First-principles data

hexagonal La2O3, vacancy–Hf complex (V_O–Hf_La), charge 0, spin 1/2, on the O site with 4 La at a mean 2.39 Å, about Cs symmetry, nucleus: Hf with 4 O at 2.04 to 2.19 Å, part of the defect, 3.49 Å from the atom with the most spin by DD-PBE0 on HSE06 geometries (remark: hardly checked against measurements for such a metal; this charge is never the stable one; the isotropic part lacks core polarization) -> isotropic component of the ¹⁷⁷Hf hyperfine tensor -107 MHz, axial part (A∥ − A_iso)/2 of the ¹⁷⁷Hf hyperfine tensor 2.73 MHz
reaction Co(tmeda)Cl2* → Co(tmeda)Cl* + Cl* on Co/Si-terminated CoSi(100) precovered with 5.1 CH3 per nm², 1.56 nm² cell, tmeda: tetramethylethylenediamine by optB88-vdW//rev-vdW-DF2 (remark: the same calculation in rev-vdW-DF2 missed its lab check on clean surfaces' barriers; the barrier may be too high, as the path starts above the reactants' lowest state; the clean surface was searched harder than the layer; it binds differently on the clean surface) -> change in apparent activation energy relative to the clean surface, both measured from the gas phase 2.16 eV
B1 CTa, vacancy–B complex (V_C–B_C), in the most stable geometry along its diffusion pathway by RPBE (remark: a rival form or path lies close; not checked against measurements) -> relaxation volume 0.4 Å3
m-O2Zr, O–Ge complex (O_i–Ge_Zr), charge +1, spin 1/2, about C1 symmetry, nucleus: Zr with 8 O at 2.05 to 2.84 Å, 2.84 Å from the atom with the most spin by HSE -> ⁹¹Zr nuclear quadrupole coupling constant (NQCC) -61.3 MHz, asymmetry parameter of the electric-field-gradient (EFG) tensor 0.31, atomic spin population (Voronoi partitioning) -0.005 electrons, PAW-sphere s spin population of the atom -0.001 electrons, d contribution to the site's PAW-sphere spin magnetisation -0.003 electrons
AlCV2 (space group #194), vacancy-mediated migration of Ge, on the Al sublattice, in a pair with one Al vacancy by RPBE on r2SCAN geometries (remark: the same calculation in r2SCAN missed its lab check; diffusion in real samples may be far faster) -> Q with thermal equilibrium vacancies (relative to bulk Al) 3.21 eV
amorphous In-Zn mixed oxide with a molar In-to-Zn ratio of 2:1, Zn atom (bonded to 4 O; 2.86 Å from the defect) at interstitial H (charge -1; as H on metal; nearest metals In at 1.8 Å, In at 1.9 Å, Zn at 2.9 Å, In at 3.0 Å and In at 3.2 Å) by LAK on r2SCAN geometries (remark: such values missed their lab check; a learned potential made the glass; usually not the lowest form at this charge) -> QCC C_Q for Zn-67 -23.0 MHz
AlN, Zr–O complex (Zr_Al–O_N), charge -1, spin 1/2, about Cs symmetry, nucleus: Al with 4 N at 1.88 to 1.90 Å, 5.32 Å from the atom with the most spin, mean of 2 alike by PBEsol on HSE06 geometries -> quadrupole coupling constant C_Q(²⁷Al) 1.58 MHz, atomic spin population (Voronoi partitioning) 0.005 electrons
zinc-blende CdS (space group F-43m), interstitial Pd by DD-RSH-CAM (remark: a lower state may be missing; less sure for a partly filled d or f shell; a charge may not be stable; this method missed its lab check) -> (+1/+2) double donor level above the valence band 0.19 eV, (+1/+2) double donor level below the conduction band 2.49 eV
low-cristobalite SiO2(101) carrying 4.9 single (Q³) SiOH groups per 100 Å², reaction O-P(NMe2)2* + H2O → O-P(NMe2)(OH)* + HNMe2 (co-reactant's ligand exchange; following O-H* + P(NMe2)3 → O-P(NMe2)2* + HNMe2; the grafted P is bonded to one O of the surface), calculated in a cell of 1.63 square nanometers by transition-state theory on RPBE//r2SCAN+rVV10 (remark: r2SCAN+rVV10 missed its lab check on barriers; a higher saddle may lie on the way; a lower path may exist) -> base-10 logarithm of the forward reaction rate (s⁻¹ per vacant site) for the gaseous reactant at 1 Torr and 100 °C -11.5, base-10 logarithm of the forward reaction rate (s⁻¹ per vacant site) for the gaseous reactant at 1 Torr and 200 °C -8.4, base-10 logarithm of the forward reaction rate (s⁻¹ per vacant site) for the gaseous reactant at 1 Torr and 300 °C -6.3, base-10 logarithm of the forward reaction rate (s⁻¹ per vacant site) for the gaseous reactant at 1 Torr and 400 °C -4.9, base-10 logarithm of the forward reaction rate constant (s⁻¹) from the adsorbed complex at 100 °C -5.1, base-10 logarithm of the forward reaction rate constant (s⁻¹) from the adsorbed complex at 200 °C -1.2
bare rutile TiO2(110), ordered monolayer of the amine C4H11N (R-NH2 → RNH2*, R = butyl) by r2SCAN+rVV10 on rev-vdW-DF2 geometries (remark: not checked against measurements; sensitive to the slab's thickness; a small difference, which magnifies errors; at one density or more, not every molecule is bonded to the surface) -> differential reaction energy per molecule from 3.49 to 5.23 molecules/nm² (negative = favorable) -0.6 eV
Si, Zn–S complex (Zn_Si–S_Si), ground-state structure at each charge state q by HSE -> (0/+1) donor level above the valence band 0.04 eV, shift per unit pressure of the (+1/0) defect level measured from the valence band edge, E_T − E_V -6 meV/GPa, rate of change with pressure of E_C − E_T for the (+1/0) level -11 meV/GPa
InP, P interstitial (P_i), charge 0, Cs symmetry, atom: the defect's P, with 1 P and 3 In as neighbours by r²SCAN -> highest local vibrational mode (LVM) frequency with only this atom allowed to move 401 cm-1, Einstein-oscillator wavenumber ν̃_E for one atom vibrating along its second-stiffest axis in an otherwise rigid lattice 269 cm-1, single-atom vibrational frequency in the softest direction with all other atoms frozen 123 cm-1
θ-Al2O3 (space group C2/m), Hf on Al's site next to interstitial H, charge +1, spin 1/2, on the Al site with 6 O at a mean 1.93 Å, about Cs symmetry, nucleus: O with 4 Al at 1.79 to 2.00 Å, 2.48 Å from the atom with the most spin, mean of 2 alike by DD-PBE0 on HSE06 geometries (remark: this charge is never the stable one) -> a_iso(¹⁷O) -10.7 MHz, uniaxial hyperfine constant b of the oxygen-17 nucleus (A∥ = a + 2b) -1.46 MHz, ¹⁷O quadrupolar coupling constant C_Q -0.92 MHz, atomic spin population (Voronoi partitioning) 0.009 electrons
the reaction MoO2I2* → MoOI2* + O* on Mo(110) precovered with 10.7 H per nm², 1.12 nm² cell by harmonic transition-state theory on rev-vdW-DF2 (remark: this method missed its lab check on clean surfaces' barriers; may be too fast, as any rise to the separated fragments isn't counted) -> common logarithm of the reaction probability per surface collision from the gas phase at 300 °C, layer blocking not included 0.0
Cl on O's site in amorphous In-Zn oxide (In:Zn = 1:2), at an O site originally bonded to Zn at 1.92 Å, Zn at 1.99 Å, Zn at 2.08 Å, In at 2.10 Å by HSE06 (relaxed in HSE06) (remark: a learned potential made the glass; not checked against measurements; one site in one model) -> Fermi level, counted upwards from the conduction band minimum, at which the ion takes two electrons and parts into a neutral O vacancy and a distant ion (charge +1) 0.54 eV
reaction SiH2Cl2* → SiH2Cl* + Cl* on Si-terminated PtSi(011) (axes b < a < c) precovered with 5.1 F per nm², 1.58 nm² of surface per periodic cell by optB88-vdW//rev-vdW-DF2 (remark: the same calculation in rev-vdW-DF2 missed its lab check on clean surfaces' barriers) -> transition-state energy relative to the adsorbed reactant 1.84 eV, TS energy vs. gas-phase reactant 1.37 eV
amorphous As2Se3, reaction Se-Se + HCl → Se-Cl + H-Se of one molecule with one Se-Se bond, at one 2.35 Å bond picked for a low transition state and for a low product, with the attacked Se bonded to 1 Se and 1 As, and the leaving Se to 1 Se and 1 As at an angle of 92° to the bond, at the transition state by r2SCAN+rVV10 (remark: a learned potential made the glass; the highest of 2 saddles) -> Bader atomic charge Q of the attacked selenium centre -0.14 e, net Bader charge on the departing Se -0.14 e, net Bader charge on the reacting molecule's Cl -0.56 e, atoms-in-molecules (AIM) net charge of the transferred hydrogen 0.20 e
amorphous mixed oxide of indium, gallium and zinc in the atomic proportions 1:1:4, metal with a share of the trapped electrons at interstitial H (charge -1; with two electrons trapped on metals) by r2SCAN ΔSCF (remark: not checked against measurements; a learned potential made the glass; without the cell's charged background, about 0.2 eV higher per unit of positive charge; most sites may ionize in a larger cell; most sites include a lasting rearrangement of the glass; most sites are probably less stable than at charge +1) -> mean Zn 2p core-level binding-energy shift over 15 Zn sites (relative to the Zn mean in the defect-free film) -0.03 eV, minimum Zn 2p core-level shift (CLS) across 15 Zn sites, referenced to the mean Zn binding energy in the defect-free film -0.61 eV, Zn 2p binding energy minus its mean over Zn atoms in the defect-free film, highest of 15 sites where the atom in question is Zn 0.36 eV
oxygen vacancy near the a-HfO2/a-SiO2 interface (model 2), 1.2 Å into the amorphous SiO2 from interface 1, total charge 0, reaction: Si-Si + HF → Si-F + H-Si by RPBE + transition-state theory with a kT/h prefactor (remark: one path at one site in one model; an end point may not be fully relaxed; may include a change elsewhere in the stack; the reactants have a lower arrangement; not checked against measurements) -> common logarithm of the forward rate coefficient in s⁻¹, with zero-point correction, at 125 °C -7.1, common logarithm of the forward rate coefficient in s⁻¹, with zero-point correction, at 400 °C 1.3
bare W(110) surface, C atom (in C2H5N; bonded to 3 H and N) of the adsorbed product of the step NMe2* → MeN=CH2* + H* (earlier: NMe2 is adsorbed alone), adsorption density 0.88 nm⁻² by r2SCAN+rVV10 (remark: the product may have lower forms) -> internuclear distance of the carbon-hydrogen bond 1.09 Å, internuclear distance of the carbon-nitrogen bond 1.47 Å, vertical position with respect to the top non-H surface atom prior to adsorption 3.0 Å
gas-phase ion-pair formation e⁻ + NMe3 → NMe2⁺ (rearranged) + CH3⁻ + e⁻, parent molecule: trimethylamine by PBE0-D3(BJ)//ωB97X-D3(BJ) (remark: not checked against measurements) -> thermochemical reaction threshold ΔE(0 K) 9.12 eV
single Co adatom on Ru(0001) with Mo in a quarter of its top layer by r2SCAN+rVV10 (remark: this method missed its lab check on metal adatoms; the added element's arrangement is assumed) -> adatom binding energy relative to the free atom (negative = bound) -4.171 eV
reaction Ir(Cp)* + O* → Ir(cyclo[CCHCHCHCH])* + OH* on Ir(100) by rev-vdW-DF2 (remark: this method puts whole depositions too far uphill; an adsorbate's ring lies on the surface, and has nearly left its metal) -> reaction energy relative to isolated adsorbed species, without coadsorbate interactions 0.15 eV
interstitial O atom in the vicinity of the a-HfO2/a-Al2O3 interface, a-Al2O3 side, 4.9 Å from interface 1, nearest neighbors 2 Al and 1 O (q = 0), 3 Al (q = -2) by HSE (remark: one site in one model; the defect moves or rebonds away from this site; not converged with the cell's size; its depth differs with its charge; this method missed its lab check; includes rebonding) -> ΔQ (0/-2) 17.6 amu^½ Å